Simulation summary

| Formula | Symmetry | Case | Method | Remark | Result |
|---|---|---|---|---|---|
| aqueous conversion of [Pb(CH2N5)(H2O)4]⁺ (roughly square pyramidal, singlet, ligand bound by 1 ring N) to [Pb(CH3N5)(OH)(H2O)]⁺ (trigonal pyramidal, singlet, ligand bound by 1 ring N, protonated at ring N) | - | balanced by liquid water; ligand, in any protonation state: 5-aminotetrazolate | LC-ωPBE-D3(BJ)/SMD//B3LYP-D4 with no outer waters | not checked against measurements | standard-state Gibbs free energy change (25 °C) -5.1 kJ/mol |
| β-Si3N4 | - | Mn atom occupying a Si lattice site, charge +1, spin 1, about Cs symmetry, nucleus: Si with 4 N at 1.72 to 1.76 Å, 3.09 Å from the atom with the most spin, mean of 2 alike | HSE06 | the isotropic part lacks core polarization | ²⁹Si Fermi contact term -7.00 MHz; silicon-29 dipolar hyperfine coupling constant (A∥ − A_iso)/2 -0.91 MHz |
| amorphous In-Ga-Zn-O (In:Ga:Zn = 5:1:3) | - | Ga atom (neighbours O at 1.80, 1.81, 1.82 and 1.96 Å; nearest metal Ga at 3.02 Å; 2.63 Å from the defect) at interstitial H (charge +1; as a hydroxyl; nearest metals Zn at 2.4 Å, In at 2.6 Å, Ga at 2.6 Å, In at 2.8 Å and In at 3.1 Å) | r²SCAN ΔSCF | not checked against measurements; a learned potential made the glass; without the cell's charged background, about 0.2 eV higher per unit of positive charge | Ga 2p XPS binding energy shift vs. the mean over Ga atoms in the defect-free film 0.11 eV |
| antipolar orthorhombic (Pbca) ZrO2 with La on 3.12% of the cation sites and F on 1.56% of the anion sites | - | stress-free, one quasi-random Zr31LaO63F cell | HSE06 on r²SCAN+rVV10 geometries | not checked against measurements | calculated VBM–CBM gap (counting any defect levels) 5.38 eV |
| amorphous form of Ga2O3 | - | O atom (bonded to 3 Ga; 3.08 Å from the defect) at an O vacancy holding one H (charge +1; as H on metal; the missing O was bonded to 4 Ga; nearest metals Ga at 1.8 Å, Ga at 2.1 Å, Ga at 2.2 Å, Ga at 2.3 Å and Ga at 3.4 Å) | r2SCAN | not checked against measurements; a learned potential made the glass; without the cell's charged background, about 0.2 eV higher per unit of positive charge; with the core hole its sign may differ | ΔEB(O 1s, initial state) with respect to the pristine-film O average 0.42 eV; initial-state oxygen 1s core-electron binding energy minus that of the same atom without the defect 0.17 eV |
| Ag2 Al1 Li1 | Fm-3m | r2SCAN structure | LAK | - | ballistic conductance per unit area across the (001) plane 0.857 ×10¹⁵ S/m²; ballistic conductance per unit area across the (110) plane 0.844 ×10¹⁵ S/m²; ballistic conductance per unit area across the (111) plane 0.874 ×10¹⁵ S/m² |
| an O vacancy with added H near the interface of HfO2 on Si(001) | - | 0.3 Å into the amorphous HfO2 from interface 1, the upper (001) face of Si against HfO2 | HSE06 | one site in one model; the passivant doesn't stay bonded at the defect; its depth differs with its charge | total spin magnetic moment (q = +1) 0.00 Bohr magnetons; minimum bond length at the H atom (H–O bond), charge state +1 0.962 Å; IAO-based partial atomic charge on H at total charge +1 0.38 e |
| the reaction SiI* → I* + Si* on Si-terminated C49-TiSi2(021) (axes a < c < b) | - | - | RPBE//rev-vdW-DF2 | not checked against measurements | ΔrE for separately adsorbed species -0.04 eV |